Simulation summary

K2NaUCl6 (P2_1/c, monoclinic)
functional: r2SCAN+U
electron density of states mass: 14 m_e
effective density of conduction states at 300 K: 1.3e+21 per cm³
distance to the next conduction band of its spin: 0.00 eV
distance to the conduction bottom of the other spin: 0.25 eV
hole density of states mass: 33 m_e
effective density of valence states at 300 K: 4.7e+21 per cm³